| Formula | Symmetry | System | Theory | Result |
|---|---|---|---|---|
| RbTl$_{2}$Sn$_{2}$I$_{7}$ | Imm2 | 119Sn Mössbauer spectrum | r²SCAN+rVV10 | δ$_{IS}$ (Sn, rel. to CaSnO$_{3}$ or SnO$_{2}$) 3.68 mm/s; QS(Sn) 0.53 mm/s; principal EFG component V$_{zz}$ at the Sn site -5.91 ×10²¹ V/m²; EFG asymmetry (Sn) 0.69 |
| LaGdV$_{2}$O$_{8}$ | I-4m2 | - | DFT-r2SCAN | 5d orbital population per La atom (occupied states) 1.1; centroid of the occupied La 5d PDOS (E$_{VBM}$ = 0) -2.41 eV; 4f orbital population per La atom (occupied states) 0.2; centroid of the occupied La 4f PDOS (E$_{VBM}$ = 0) -1.45 eV; 5d orbital population per Gd atom (occupied states) 1.1; centroid of the occupied Gd 5d PDOS (E$_{VBM}$ = 0) -2.41 eV |